Computed values

crystal & symmetry & system & functional & remark & isotropic hyperfine parameter a for ²⁷Al [MHz] & ²⁷Al anisotropic hyperfine constant b (A∥ = a + 2b) [MHz] \\
\hline
aluminum nitride (AlN) & - & $\mathrm{Be_{Al}}$-$\mathrm{Si_{Al}}$ pair, charge +1, spin 1/2, about Cs symmetry, nucleus: Al with 4 N at 1.87 to 1.90 Å, 1.89 Å from the atom with the most spin, mean of 2 alike & DD-PBE0 on HSE06 geometries & the isotropic part lacks core polarization & -27.2 & 1.02 \\
alpha-alumina & R-3c & $\mathrm{Pt_{Al}}$ center, charge -1, spin 1, about C3 symmetry, nucleus: Al with 6 O at 1.84 to 2.01 Å, 2.81 Å from the atom with the most spin, mean of 3 alike & r2SCAN on HSE06 geometries & the isotropic part lacks core polarization & -3.31 & 0.64 \\